Simulation summary

compound & case & method & remark & activation energy from the adsorbed state [eV] & apparent activation energy relative to the separated reactants [eV] \\
\hline
H/O/TiN(111) with a full O layer on the next-layer N sites and an H:O ratio of 1:3, H sitting on O & reaction Ru(C6H6)(chd) → Ru(C6H6)* + chd (Ru(C6H6)(chd) = (benzene)(1,3-cyclohexadiene)ruthenium), in-plane cell area 0.93 nm² & r2SCAN+rVV10 & this method missed its lab check on barriers; crowded by its periodic images; its electronic state is in doubt & 2.71 & 1.75 \\